Q: What does DFT-LDA give for Ta<sub>2</sub>Ag<sub>3</sub>Pd in Pm, #6?
A: The theoretical band gap is 0.00 eV.